r2SCAN gives Mg₇Ag₃ (space group C2/m) a Re εr at 633 nm wavelength of -26 and an ε2 at 633 nm of 17.

r2SCAN+rVV10 shifted to the HSE06 gap gives RbBaYCl₆ (space group P3̄1c) a long-wavelength refractive index of 1.62, an ε∞ of 2.63, a n at 589 nm of 1.64, a long-wavelength Δn of 0.027, an optical anisotropy Δn (589 nm) of 0.029 and a reciprocal dispersive power of 44.

r2SCAN predicts that Sr₂Ga₅Ge (space group Cmcm) has an E_f of -0.49 eV per atom.

r2SCAN predicts that YMgPd₄Al₂ (space group R3̄m) has a volume of 16.8 Å³/atom.

r2SCAN+rVV10 gives Ba₃CeMgS₆ (space group R3̄c) a mean Ba Bader volume of 26.2 Å³, a mean Ce Bader volume of 19.5 Å³, a mean Mg Bader volume of 5.6 Å³ and a mean S Bader volume of 30.7 Å³.

r2SCAN predicts that Sr₄BiO(PO₄)₃ (space group P2₁/m) has a r²SCAN bandgap excluding SOC of 4.71 eV.

r2SCAN+U+rVV10 predicts that YInVCl₆ (space group P3̄1c) has a nearest-neighbour bond length d(V–Cl) of 2.50 Å, a nearest-neighbour bond length d(Y–Cl) of 2.64 Å and a nearest-neighbour bond length d(In–Cl) of 3.12 Å.

r2SCAN predicts that Y2ScAl6 (space group P6/mmm) (remark: metallic, and in good metals electrons carry most of the heat) has an electronic contribution to the thermal conductivity (WF law, PBEsol, 300 K) of 40 W m⁻¹ K⁻¹, a Pugh's ratio B/G of 1.20, a longitudinal sound velocity of 6.96 km s⁻¹, a shear-wave speed cs of 4.37 km s⁻¹, a Debye-averaged speed of sound of 4.81 km s⁻¹, a Debye temperature TD of 527 K and a κ_min of 1.2 W m⁻¹ K⁻¹.

r2SCAN gives KLiCdO₂ (space group C2/m) a splitting of the top two valence bands of 0.11 eV.

HSE06 gives Pb2TiGeO6 (space group P4mm) a calculated E_gap of 3.10 eV.

r2SCAN gives SrPd₄Sn₁₂ (space group Im3̄) a Re εr at 633 nm wavelength of -7.3 and an ε2 at 633 nm of 26.

r2SCAN predicts that La₉MgIn₂ (space group P4/mmm) has a C11 of 56.3 GPa, a C12 of 21.2 GPa, a C13 of 22.7 GPa, a C33 of 57.0 GPa, a C44 of 24.0 GPa and a C66 of 24.1 GPa.

r2SCAN predicts that Cu2GaAlS4 (space group I-4) has a mean Bader charge on copper atoms of 0.53 e, a mean Bader charge on gallium atoms of 1.31 e, a mean Bader charge on aluminum atoms of 2.33 e and a mean Bader charge on sulfur atoms of -1.17 e.

r2SCAN gives SnNbF6 (space group C2/m) a calculated E_gap of 0.61 eV.

r2SCAN predicts that Ca₃PtAg₂ (space group Cmmm) has a nearest-neighbour bond length d(Ca–Pt) of 3.00 Å and a nearest-neighbour bond length d(Ca–Ag) of 3.08 Å.

r2SCAN gives Na₂Si₃O₇·H₂O (space group P2₁/c) a convex hull distance ΔE_hull of 5 meV atom⁻¹, an E_coh per atom of 5.35 eV per atom and a density ρ of 2.35 g/cm^3.

r2SCAN+rVV10 predicts that Tl2Nb3Cl9 (space group C2/m) has a mean Tl Bader volume of 30.9 Å³, a mean Nb Bader volume of 13.8 Å³ and a mean Cl Bader volume of 27.1 Å³.

r2SCAN gives MgZn4Ga4 (space group I4/mmm) a mean Bader charge on magnesium atoms of 1.56 e, a mean Bader charge on zinc atoms of -0.06 e and a mean Bader charge on gallium atoms of -0.33 e.

r2SCAN gives FeAuZn₆ (space group P4/mmm) a volume of 14.0 Å³/atom.

r2SCAN+rVV10 predicts that BaAu₂SbSe₄ (space group I222) has a number of electrons in occupied 5p states per Ba atom of 6.0, an EF-referenced center of mass of the occupied Ba 5p partial DOS of -13.59 eV, a number of electrons in occupied 5d states per Au atom of 9.6, an EF-referenced center of mass of the occupied Au 5d partial DOS of -3.67 eV, a number of electrons in occupied 5s states per Sb atom of 1.8 and an EF-referenced center of mass of the occupied Sb 5s partial DOS of -9.67 eV.

r2SCAN gives Cs₃NaRe₆(CN)₆Se₈ (space group Pmn2₁) a splitting of the top two valence bands of 0.00 eV.

r2SCAN predicts that La3YGa4 (space group P4/mmm) has a mean Bader charge on lanthanum atoms of 1.19 e, a mean Bader charge on yttrium atoms of 1.48 e and a mean Bader charge on gallium atoms of -1.26 e.

r2SCAN+rVV10 predicts that Au(H₅O₂)(NO₃)₄·H₂O (space group C2/c) has a number of electrons in occupied 2p states per O atom of 4.5 and a mean energy of the filled oxygen 2p states measured from the valence band edge of -3.51 eV.

r2SCAN predicts that La₃Cu₄As₄O₂ (space group I4/mmm) has an ε2^inter(0.5 eV) of 15, an ε2^inter(0.75 eV) of 20, an ε2^inter(1 eV) of 7.9, an ε2^inter(1.25 eV) of 2.1, an ε2^inter(1.5 eV) of 3.7 and an ε2^inter(2 eV) of 24.